polar orthorhombic (Pca21) HfO2, clamped to the polar phase's (111) plane at -3% biaxial strain, in its own lowest orientation by r²SCAN (remark: not checked against measurements) => pseudocubic short-axis length 4.986 angstrom, pseudocubic lattice parameter b_pc, with a_pc ≤ b_pc ≤ c_pc 5.005 angstrom, largest pseudocubic lattice parameter 5.175 angstrom
tetragonal (P42/nmc) ZrO2 with N on 6.25% of the anion sites and compensating vacancies on 3.12% of the O sites, stress-free, Zr32O58N4 cell by r²SCAN+rVV10 (remark: not checked against measurements) => pseudocubic short-axis length 5.082 angstrom, pseudocubic lattice parameter b_pc, with a_pc ≤ b_pc ≤ c_pc 5.094 angstrom, largest pseudocubic lattice parameter 5.161 angstrom
antipolar Pbca phase of HfO2 with Mg substituted on 3.12% of the cation sites and 1.56% of the O sites vacant for charge compensation, Hf31MgO63 SQS supercell, one configuration, matched to the polar phase's (111) plane at -2% biaxial strain, own lowest-energy orientation by GGA-PBEsol (remark: not checked against measurements) => pseudocubic short-axis length 4.963 angstrom, pseudocubic lattice parameter b_pc, with a_pc ≤ b_pc ≤ c_pc 5.023 angstrom, largest pseudocubic lattice parameter 5.179 angstrom
antipolar orthorhombic (Pbca) Hf0.25Zr0.75O2 with Ge on 6.25% of the cation sites, stress-free, one quasi-random Zr23Hf7Ge2O64 cell by DFT-LDA (remark: not checked against measurements) => pseudocubic short-axis length 4.971 angstrom, pseudocubic lattice parameter b_pc, with a_pc ≤ b_pc ≤ c_pc 5.010 angstrom, largest pseudocubic lattice parameter 5.173 angstrom
antipolar orthorhombic (Pbca) ZrO2 with Y on 6.25% of the cation sites and Ta on 6.25% of the cation sites, clamped to the polar phase's (001) plane at -2% biaxial strain, in its own lowest orientation, one quasi-random Zr28Y2Ta2O64 cell by r²SCAN (remark: not checked against measurements) => pseudocubic short-axis length 4.978 angstrom, pseudocubic lattice parameter b_pc, with a_pc ≤ b_pc ≤ c_pc 5.184 angstrom, largest pseudocubic lattice parameter 5.277 angstrom
(Al, P)-codoped t-HfO2 (P42/nmc) with dopants on 6.25% and 6.25% of cation sites, respectively, no applied stress, one SQS realization with cell contents Hf28Al2P2O64 by DFT-LDA (remark: not checked against measurements; the tetragonal cell is distorted, and is tetragonal only on average) => pseudocubic short-axis length 4.973 angstrom, pseudocubic lattice parameter b_pc, with a_pc ≤ b_pc ≤ c_pc 5.006 angstrom, largest pseudocubic lattice parameter 5.121 angstrom
vacancy-compensated Sm-doped ZrO2 (monoclinic, P21/c) with 18.8% Sm on cation sites and 4.69% vacancies on O sites, no applied stress, one SQS realization with cell contents Zr26Sm6O61 by r²SCAN (remark: not checked against measurements) => pseudocubic short-axis length 5.245 angstrom, pseudocubic lattice parameter b_pc, with a_pc ≤ b_pc ≤ c_pc 5.263 angstrom, largest pseudocubic lattice parameter 5.384 angstrom
tetragonal Hf0.5Zr0.5O2 (P42/nmc) whose cation sites are 6.25% La and 3.12% Si and whose O sites are 1.56% vacant for charge compensation, no applied stress, one SQS realization with cell contents Zr15Hf14La2SiO63 by HSE (remark: not checked against measurements; the tetragonal cell is distorted, and is tetragonal only on average) => pseudocubic short-axis length 5.113 angstrom, pseudocubic lattice parameter b_pc, with a_pc ≤ b_pc ≤ c_pc 5.114 angstrom, largest pseudocubic lattice parameter 5.191 angstrom
ZrO2 in the antipolar Pbca structure with a cation-site Sn doping level of 37.5%, no applied stress, one SQS realization with cell contents Zr20Sn12O64 by r²SCAN (remark: not checked against measurements) => pseudocubic short-axis length 5.031 angstrom, pseudocubic lattice parameter b_pc, with a_pc ≤ b_pc ≤ c_pc 5.088 angstrom, largest pseudocubic lattice parameter 5.239 angstrom
polar orthorhombic (Pca21) Hf0.5Zr0.5O2 with Al on 6.25% of the cation sites and compensating vacancies on 1.56% of the O sites, clamped to the polar phase's (001) plane at 0% biaxial strain, in its own lowest orientation, one quasi-random Hf15Zr15Al2O63 cell by r²SCAN+rVV10 (remark: not checked against measurements) => pseudocubic short-axis length 5.019 angstrom, pseudocubic lattice parameter b_pc, with a_pc ≤ b_pc ≤ c_pc 5.052 angstrom, largest pseudocubic lattice parameter 5.240 angstrom
monoclinic (P21/c) HfO2 with Sc on 6.25% of the cation sites and compensating vacancies on 1.56% of the O sites, clamped to the polar phase's (111) plane at 0% biaxial strain, in its own lowest orientation, one quasi-random Hf30Sc2O63 cell by GGA-PBEsol (remark: not checked against measurements; the monoclinic phase is strongly distorted) => pseudocubic short-axis length 5.050 angstrom, pseudocubic lattice parameter b_pc, with a_pc ≤ b_pc ≤ c_pc 5.159 angstrom, largest pseudocubic lattice parameter 5.374 angstrom
Hf0.5Zr0.5O2 (T phase, P42/nmc symmetry), Hf16Zr16O64 SQS supercell, one configuration, matched to the polar phase's (001) plane at -2% biaxial strain, own lowest-energy orientation by GGA-PBEsol (remark: not checked against measurements) => pseudocubic short-axis length 4.934 angstrom, pseudocubic lattice parameter b_pc, with a_pc ≤ b_pc ≤ c_pc 5.137 angstrom, largest pseudocubic lattice parameter 5.192 angstrom
tetragonal HfO2:C (P42/nmc, C at 6.25% of cations), no applied stress, one SQS realization with cell contents Hf30C2O64 by r²SCAN+rVV10 (remark: not checked against measurements; the tetragonal cell is distorted, and is tetragonal only on average) => pseudocubic short-axis length 5.043 angstrom, pseudocubic lattice parameter b_pc, with a_pc ≤ b_pc ≤ c_pc 5.080 angstrom, largest pseudocubic lattice parameter 5.182 angstrom
lanthanum and silicon co-doped monoclinic ZrO2 (P21/c) on 12.5% and 6.25% of cation sites respectively, with 3.12% of O sites vacant for charge compensation, no applied stress, one SQS realization with cell contents Zr26La4Si2O62 by DFT-LDA (remark: not checked against measurements) => pseudocubic short-axis length 5.178 angstrom, pseudocubic lattice parameter b_pc, with a_pc ≤ b_pc ≤ c_pc 5.197 angstrom, largest pseudocubic lattice parameter 5.294 angstrom
yttrium and germanium co-doped monoclinic ZrO2 (P21/c) on 6.25% and 3.12% of cation sites respectively, with 1.56% of O sites vacant for charge compensation, no applied stress, one SQS realization with cell contents Zr29Y2GeO63 by r²SCAN+rVV10 (remark: not checked against measurements) => pseudocubic short-axis length 5.162 angstrom, pseudocubic lattice parameter b_pc, with a_pc ≤ b_pc ≤ c_pc 5.229 angstrom, largest pseudocubic lattice parameter 5.317 angstrom
polar orthorhombic (Pca21) HfO2 with Sr on 3.12% of the cation sites and compensating vacancies on 1.56% of the O sites, Hf31SrO63 SQS supercell, one configuration, matched to the polar phase's (111) plane at +2% biaxial strain, own lowest-energy orientation by GGA-PBEsol (remark: not checked against measurements) => pseudocubic short-axis length 5.065 angstrom, pseudocubic lattice parameter b_pc, with a_pc ≤ b_pc ≤ c_pc 5.097 angstrom, largest pseudocubic lattice parameter 5.286 angstrom